Compound  Space group  Case  Functional  Lowest zone-center optical phonon frequency (negative if imaginary) [cm-1]
rhombohedral BaAgF₆  R-3m, No. 166  -  HSE06  -1483
Sn3As2SeS5  P1  +1% biaxial strain in the (010) plane, other dimensions held  GGA-PBEsol  36.83